First-principles data

r2SCAN gives the (100) surface plane of α-sodium monouranate (thickness t = 11.4 Å) an ionization potential of 5.97 eV.
HSE06 predicts that a neutral Se-on-Te antisite (site 1 of 3) in Cd5ZnSe3Te3 in P3m1, No. 156 (36-atom cell, chemical potentials of the pure elements) has a formation energy of -0.43 eV.
PET-OMat-S (machine-learned potential) predicts that Rh2NiAl in Fm-3m, No. 225 has a formation energy of -0.51 eV per atom.
PBEsol predicts that KRbNaIrBr6 in Cm, No. 8 has an energy of mixing from Rb2NaIrBr6 and K2NaIrBr6 in the P-3m1 structure of 0.201 meV/atom.
PET-MAD-S 1.6 (machine-learned potential) gives c-Zr3N4 in I-43d a formation energy of -1.78 eV per atom.
PBEsol predicts that P replacing B in Ru7B3 in P63mc, No. 186 (sublattice concentration 1/12) has a density of states within about 0.4 eV of the Fermi level of 0.879 states/eV per atom.
TM predicts that Ti replacing Sc in Sc4MoAl3 in I4/mmm, No. 139 (12.5% Ti doping) (remark: doubtful: the average over energy may be far from the value at the Fermi level itself, and can even change the other way) has a density of states within about 0.4 eV of the Fermi level of 0.529 states/eV per atom.
AM05 predicts that Ga replacing Ge in CuGeAsS in R3m, No. 160 (sublattice concentration 1/13) has a density of states within about 0.4 eV of the Fermi level of 0.159 states/eV per atom.
r2SCAN gives a (10-10) film of TiTaAl (about 8 Å thick, with Cd for the outermost Al) a work function of 3.80 eV.
PBEsol gives Sn substituting for Sb in Hf5Ga2Sb in Fmmm (1 in 4) a substitution energy of 0.49 eV.
r2SCAN predicts that a neutral missing Y atom (6-fold site) in yttrium(II) oxide in R-3m, No. 166 (cell size N_atoms = 28) has a calculated gap between filled and empty levels of 0.000 eV.
HSEsol gives Fe2Co2PtNi in P-3m1 a calculated band gap of 0.00 eV.